Calculated properties

bare bixbyite In2O3(111), surface In atom (bonded to 5 O, and to I of the adsorbate; 0.8 Å below the adsorbate-free surface's top heavy atom) beside reacted SiH2I2 (split into H2ISi (on O) and I (on In)), coverage 0.56 per nm² by r2SCAN ΔSCF on r2SCAN+rVV10 geometries (remark: its lab check passed, but had no case like this; its calibration, in a metal, may not carry over; other products may be lower) -> In 3d5/2 BE (vs. E$_{vac}$ of the adsorbate-free surface, one-point calibration to experiment) 449.22 eV
bixbyite (Ia-3) Y$_2$O$_3$ with a hydroxylated (111) face carrying bridging OH at an areal density of 3.1 nm⁻², In atom (in C2H6In; bonded to 2 C, and to 2 O of the surface) of the adsorbed product of the step O-H* + InMe3 → O-InMe2* + CH4, adsorption density 0.52 nm⁻² by r2SCAN ΔSCF on r2SCAN+rVV10 geometries (remark: its lab check passed, but had no case like this; its calibration, in a metal, may not carry over; the product may have lower forms) -> In 3d5/2 BE (vs. E$_{vac}$ of the adsorbate-free surface, one-point calibration to experiment) 448.40 eV